DFT results

With MS2, we obtain for LiNbOsPb [F-43m] a reciprocal of the direction-averaged inverse hole effective mass of 0.475 m_e. With GGA-PBEsol, we obtain for BaAgAuF6 [C2] a reciprocal of the direction-averaged inverse hole effective mass of 1.571 m_e, a Hill-averaged shear modulus GH of 9.84 GPa, a Hill-averaged Young's modulus of 27.13 GPa, a Voigt-Reuss-Hill Poisson ratio ν_VRH of 0.378 and an isotropic aggregate VP of 2.890 km/s. With AM05, we obtain for lanthanum dititanate [C2/m] (remark: doubtful) a reciprocal of the direction-averaged inverse hole effective mass of 1.528 m_e. Calculations on ScAgSe2 [P-421m] with r²SCAN yield a reciprocal of the direction-averaged inverse hole effective mass of 0.485 m_e, a Hill-averaged shear modulus GH of 29.93 GPa, a Hill-averaged Young's modulus of 77.90 GPa, an elastic tensor component C11 of 98.11 GPa and an elastic tensor component C12 of 44.71 GPa. Calculations on BeCd4S4Se [R3m] with r²SCAN yield a reciprocal of the direction-averaged inverse hole effective mass of 0.443 m_e. Calculations on Sc2Se2Te [R3m] with r2SCAN+rVV10 yield a reciprocal of the direction-averaged inverse hole effective mass of 0.479 m_e. With mTASK, we obtain for Ba2CdSe2F2 [P-4m2] a reciprocal of the direction-averaged inverse hole effective mass of 1.101 m_e. Calculations on Be2CuAlTe4 [I-42m] with GGA-PBEsol yield a reciprocal of the direction-averaged inverse hole effective mass of 0.286 m_e, a Hill-averaged shear modulus GH of 31.73 GPa, a Hill-averaged Young's modulus of 80.69 GPa, an elastic tensor component C11 of 86.87 GPa and an elastic tensor component C12 of 43.30 GPa. Calculations on ordered Zn0.5Cd0.5P2 [Pc] with GGA-PBEsol (remark: doubtful) yield a reciprocal of the direction-averaged inverse hole effective mass of 0.575 m_e. Calculations on ordered PbS0.25Se0.5Te0.25 [R3m] with r²SCAN (remark: doubtful) yield a reciprocal of the direction-averaged inverse hole effective mass of 0.140 m_e. Calculations on SnHgS2 [R3m] with TASK yield a reciprocal of the direction-averaged inverse hole effective mass of 0.772 m_e. Calculations on ordered Cd0.5Zn0.5Sc2O4 [F-43m] with r²SCAN yield a reciprocal of the direction-averaged inverse hole effective mass of 0.999 m_e. Calculations on Re2MoS3Se2Te [Cm] with r2SCAN+rVV10 (remark: doubtful: the gap is so narrow that the bands may be inverted) yield a reciprocal of the direction-averaged inverse hole effective mass of 1.402 m_e. With LAK, we obtain for Bi3SbP4S4 [P1] a reciprocal of the direction-averaged inverse hole effective mass of 0.408 m_e. With r²SCAN, we obtain for ordered Mg0.2Cd0.8Te0.2S0.8 [Imm2] a reciprocal of the direction-averaged inverse hole effective mass of 0.468 m_e, a highest phonon frequency at q = 0 for the cell used in the calculation of 352.5 1/cm and an energy of mixing ΔE_mix (reference states: MgCd4Te5 and MgCd4S5, both in space group Imm2) of 37.18 meV atom⁻¹. Calculations on Li2CdSiSe4 [I-42m] with GGA-PBEsol yield a reciprocal of the direction-averaged inverse hole effective mass of 1.208 m_e, a Hill-averaged shear modulus GH of 14.63 GPa, a Hill-averaged Young's modulus of 38.90 GPa, an elastic tensor component C11 of 56.71 GPa and an elastic tensor component C12 of 38.30 GPa. With GGA-PBEsol, we obtain for magnesium ditantalate [C2/m] (remark: doubtful) a reciprocal of the direction-averaged inverse hole effective mass of 2.894 m_e. With r²SCAN, we obtain for MgAg2GeS4 [P-42m] a reciprocal of the direction-averaged inverse hole effective mass of 1.438 m_e. With GGA-PBEsol, we obtain for MgZnSi2As4 [Pc] a reciprocal of the direction-averaged inverse hole effective mass of 0.227 m_e, a Hill-averaged shear modulus GH of 33.16 GPa, a Hill-averaged Young's modulus of 85.56 GPa, a highest phonon frequency at q = 0 for the cell used in the calculation of 400.2 1/cm, an energy of mixing ΔE_mix (reference states: MgSiAs2 and ZnSiAs2, both in space group Pna21) of 9.603 meV atom⁻¹ and a Voigt-Reuss-Hill Poisson ratio ν_VRH of 0.290. With GGA-PBEsol, we obtain for ordered In0.4Al0.6As0.6Sb0.4 [Imm2] a reciprocal of the direction-averaged inverse hole effective mass of 0.100 m_e, a Hill-averaged shear modulus GH of 28.78 GPa, a Hill-averaged Young's modulus of 74.02 GPa, a Voigt-Reuss-Hill Poisson ratio ν_VRH of 0.286 and an empirical-model Hv of 4.345 GPa. With r²SCAN, we obtain for FrNa2AsSe4 [I-42m] (remark: doubtful) a reciprocal of the direction-averaged inverse hole effective mass of 1.703 m_e. Calculations on Cs2KRhCl6 [Fm-3m] with GGA-PBEsol yield a reciprocal of the direction-averaged inverse hole effective mass of 3.557 m_e, a Hill-averaged shear modulus GH of 10.32 GPa, a Hill-averaged Young's modulus of 26.73 GPa, an elastic tensor component C11 of 49.87 GPa and an elastic tensor component C12 of 7.58 GPa. Calculations on ordered PbMgS1.5Se0.5 [Pmm2] with AM05 yield a reciprocal of the direction-averaged inverse hole effective mass of 0.543 m_e. With r²SCAN, we obtain for Rb5NaS2Te [P4/mmm] (remark: doubtful) a reciprocal of the direction-averaged inverse hole effective mass of 2.411 m_e.